Calculated properties

When an In atom (bonded to Cl, and to Si of the surface) of intact adsorbed InCl3 on bare NiSi(010), in the setting Pnma, whose b is the shortest axis (coverage 0.89 per nm²) is calculated with RPBE ΔSCF on r2SCAN+rVV10 geometries (remark: its lab check passed, but had no case like this; the thin slab distorts; the surface is metastable, as it has a lower form; partly dissociated, with a bond stretched by over 18%; its calibration, in a metal, may not carry over; at best metastable, as a reacted form is lower), the In 3d5/2 core-level binding energy relative to EF (calibrated against one experimental peak) is 444.33 eV.
When an In atom (in C2H6InO; bonded to O and C, and to 2 O of the surface) of the adsorbed product of the step O-InMe2* + H2O2 → O-InMe(OMe)* + H2O (earlier: InMe3 binds at O-H and loses Me as CH4) on hydroxylated cubic bixbyite In2O3(111) (3.4 bridging OH/nm²) (at a coverage of 0.56/nm²) is calculated with PBEsol ΔSCF on r2SCAN+rVV10 geometries (remark: its lab check passed, but had no case like this; its calibration, in a metal, may not carry over; the product may have lower forms), the In 3d5/2 binding energy (referenced to the vacuum level of the adsorbate-free surface, calibrated to one measured line) is 449.18 eV.
We ran HSE06 ΔSCF on r2SCAN+rVV10 geometries on a surface In atom (bonded to 3 P, and to O of the adsorbate; 0.2 Å below the adsorbate-free surface's top heavy atom) beside the adsorbed product of the step H2O → OH* + H* (H2O dissociates at a bond to H) on bare InP(110) (coverage 0.68 per nm²) (remark: its lab check passed, but had no case like this; its calibration, in a metal, may not carry over; the product may have lower forms) and found that its In 3d5/2 binding energy (referenced to the vacuum level of the adsorbate-free surface, calibrated to one measured line) is 448.85 eV.
When an In atom (bonded to 2 C, and to F of the surface) of intact adsorbed InMe3 on (0001)-oriented AlN with three-quarters of a monolayer of fluorine atoms, referenced to the topmost aluminum layer (at a coverage of 1.00/nm²) is calculated with HSE06 ΔSCF on r2SCAN+rVV10 geometries (remark: its lab check passed, but had no case like this; the slab has an unscreened polarization field; partly dissociated, with a bond stretched by over 18%; the slab's own field lowers the top's lines by roughly 0.55 eV against the substrate's; its calibration, in a metal, may not carry over; at best metastable, as a reacted form is lower; a bond of the surface opens), the In 3d5/2 binding energy (referenced to the vacuum level of the adsorbate-free surface, calibrated to one measured line) is 452.28 eV.